{"compound": "Ca2V3O8", "space_group": "#12", "method": "Boltzmann equation in the hybrid HSE06", "remark": "without scattering by spins, k-mesh untested", "anisotropy factor κ_lat(max)/κ_lat(min) at room temperature from the BTE with the HSE06 hybrid functional": 1.22, "lattice thermal conductivity along the least conductive direction at room temperature (BTE, HSE06) [W/(m·K)]": 4.68, "average lattice thermal conductivity at room temperature from the Boltzmann transport equation (HSE06) [W/(m·K)]": 5.09, "directionally averaged HSE06 κ_L at room temperature with 20 nm grains [W/(m·K)]": 2.67}
{"compound": "alpha-Bi2O2(SeO3)", "space_group": "#39", "method": "r2SCAN, averaged at 300 K, over all directions", "average hole effective mass [m_e]": 2.80}
{"compound": "In2AlN3", "space_group": "Cmc21", "method": "an independent-particle absorption spectrum (r2SCAN+rVV10, shifted to HSE06's gap)", "maximum theoretical power conversion efficiency (PCE) of a solar absorber layer 30 nm thick [%]": 6.2, "theoretical blueshift of the optical absorption onset from the electronic band gap [eV]": 0.03, "birefringence at 589 nm": 0.041, "index of refraction at 589 nm": 2.64}
{"compound": "ScFe2B2", "space_group": "#65", "method": "r2SCAN", "V/N [A^3/atom]": 11}